- ZrHfNbN3 (space group P3m1), -2.25% biaxial strain in the (0001) plane, other dimensions held: HSE06 theoretical bandgap 0.00 eV
- CrIrS (space group No. 63): rVV10 minimum optical phonon frequency ω$_{min}$ at the Γ point (imaginary modes negative) 113.9 1/cm